DFT results

## Cs5AuAs2 (No. 166)
HSE06 hybrid DFT results
cell length a: 6.275 angstrom
c: 28.71 angstrom
crystal density: 5.146 g/cm3
avg. NN distance rNN: 3.285 angstrom
avg. NN distance (As): 2.507 angstrom

## RuInO4 (P2/c)
HSE06 hybrid DFT results
remark: not the ground state
cell length a: 4.708 angstrom
lattice constant b: 5.728 angstrom
c: 5.150 angstrom
crystal density: 6.702 g/cm3
avg. NN distance rNN: 1.941 angstrom
β (conventional cell): 92.83 degrees

## HfZr2NbN4 (No. 10), C_N (next to 2 Hf, 1 Nb and 3 Zr), on 1 of 16 sublattice sites
r2SCAN meta-GGA results
cell length a: 5.544 angstrom
lattice constant b: 3.209 angstrom
c: 5.562 angstrom
mean dopant–neighbour distance over the 6 closest atoms: 2.239 angstrom
relative change in volume per atom: 0.498 %

## Ag3In (No. 12), Cd_In, on 1 of 8 sublattice sites
r2SCAN meta-GGA results
cell length a: 5.905 angstrom
lattice constant b: 5.905 angstrom
c: 8.888 angstrom
mean dopant–neighbour distance over the 12 closest atoms: 2.950 angstrom
relative change in volume per atom: -0.217 %

## Ni3P (No. 1), O_P, on 1 of 8 sublattice sites
r2SCAN meta-GGA results
cell length a: 4.322 angstrom
lattice constant b: 6.605 angstrom
c: 6.626 angstrom
mean dopant–neighbour distance over the 9 closest atoms: 2.363 angstrom
relative change in volume per atom: -0.485 %

## LaCoGe3 (No. 107), Sn_Ge (5-fold site), on 1 of 15 sublattice sites
r2SCAN meta-GGA results
cell length a: 4.373 angstrom
c: 9.895 angstrom
average nearest-neighbor distance at the doped site: 2.453 angstrom
relative change in volume per atom: 1.890 %

## BaSc2ZrO6 (No. 31), La_Ba, on 1 of 4 sublattice sites
r2SCAN meta-GGA results
cell length a: 7.932 angstrom
lattice constant b: 5.806 angstrom
c: 5.570 angstrom
mean dopant–neighbour distance over the 8 closest atoms: 2.610 angstrom
relative change in volume per atom: -0.849 %

## hexagonal GdInO3, Mn_In, on 1 of 6 sublattice sites
GGA-PBEsol results
cell length a: 6.309 angstrom
c: 12.14 angstrom
mean dopant–neighbour distance over the 5 closest atoms: 1.978 angstrom
relative change in volume per atom: -2.046 %

## KAuH3 (I4/mmm), Ca substituting for K, 1 in 8
r2SCAN meta-GGA results
cell length a: 5.757 angstrom
c: 8.312 angstrom
mean dopant–neighbour distance over the 12 closest atoms: 2.706 angstrom
relative change in volume per atom: -3.830 %

## gamma′-TaCo3
GGA-PBEsol results
cell length a: 3.587 angstrom
lab value: a = 3.61 Å (α cP4)

## Nb2W2S7Se (No. 1)
r2SCAN+D3(BJ) results
cell length a: 3.271 angstrom
lattice constant b: 5.673 angstrom
c: 12.74 angstrom

## Hf2GaAs3 (No. 115), Hg_Ga, on 1 of 8 sublattice sites
r2SCAN meta-GGA results
cell length a: 3.691 angstrom
c: 8.222 angstrom
mean dopant–neighbour distance over the 8 closest atoms: 2.846 angstrom
relative change in volume per atom: 0.995 %

## Cr4SbSe8 (No. 166)
GGA-PBEsol results
cell length a: 7.146 angstrom
c: 19.78 angstrom

## Ba2AgCuTe2F2 (No. 115), Bi_Te, on 1 of 8 sublattice sites
r2SCAN meta-GGA results
cell length a: 4.500 angstrom
c: 9.566 angstrom
mean dopant–neighbour distance over the 4 closest atoms: 2.756 angstrom
relative change in volume per atom: 0.498 %

## Ir2AuSi2 (No. 139)
r2SCAN meta-GGA results
cell length a: 3.663 angstrom
c: 11.41 angstrom
crystal density: 13.83 g/cm3
avg. NN distance rNN: 2.474 angstrom
min. internuclear distance: 2.360 angstrom

## Co3Zn2Ge2, (0001) film, about 13 Å thick (on the ordered crystal's own axes)
GGA-PBEsol results
cell length a: 3.960 angstrom
avg. NN distance rNN: 2.383 angstrom
height difference Δz between the highest and lowest atoms: 11.30 angstrom